Calculated properties

Crystal & Functional & Remark & E_step − E_terrace (adatom at the lower step edge) [eV] \\
\hline
isolated Cu adatom at an Ge-alloyed close-packed step edge on Cu(100) (Ge in alternate edge sites) & r2SCAN+rVV10 & the added element's arrangement is assumed & -0.334 \\
single Rh adatom at an Sb-substituted B-type step of Rh(111), with every second edge atom replaced by Sb & r2SCAN+rVV10 & the adatom is metastable, as it's lower once it enters or rearranges the surface; the slab's magnetism may be an artefact; the added element's arrangement is assumed & -0.798 \\
single Ni atom adsorbed at an A-type, square-microfaceted step of Ru(0001) & PBEsol & - & -0.974 \\
isolated Mo adatom at an Ti-alloyed close-packed step edge on Mo(110) (Ti in alternate edge sites) & RPBE & the adatom is metastable, as it's lower once it enters or rearranges the surface; the added element's arrangement is assumed & -0.663 \\
single Ir adatom at an In-substituted B-type step of Ir(111), with every second edge atom replaced by In & PBEsol & the adatom is metastable, as it's lower once it enters or rearranges the surface; the added element's arrangement is assumed & -1.177 \\